We ran PBEsol on HSE06 geometries on the hydrogen–manganese complex (Hᵢ–Mn_Ga) in gallium mononitride (GaN) (charge +1, spin 2, about Cs symmetry, nucleus: Ga with 4 N at 1.91 to 1.99 Å and 1 Mn at 2.72 Å, 2.72 Å from the atom with the most spin, mean of 2 alike) (remark: the isotropic part lacks core polarization) and found that its isotropic ⁶⁹Ga hyperfine coupling a is 12.5 MHz and its axial ⁶⁹Ga hyperfine coupling b (A∥ = a + 2b) is 1.24 MHz.
When the zinc–tin complex (Zn_Ga–Sn_Ga) in β-gallium sesquioxide (charge +1, spin 1/2, on the Ga site with 4 O at a mean 1.84 Å and the Ga site with 6 O at a mean 2.00 Å, about Cs symmetry, nucleus: Ga with 6 O at 1.88 to 2.10 Å, 4.36 Å from the atom with the most spin, mean of 2 alike) is calculated with HSE06 (remark: the isotropic part lacks core polarization), the isotropic ⁶⁹Ga hyperfine coupling a is -3.59 MHz and the axial ⁶⁹Ga hyperfine coupling b (A∥ = a + 2b) is 0.28 MHz.